DFT results

1. LiRh2Ir (space group Imm2): DFT (PBE) mean atomic volume 13.7 Å³ per atom
2. tetragonal Cl2I4Rb2Sn (space group I4/mmm, #139): r2SCAN meta-GGA mean atomic volume 39.7 Å³ per atom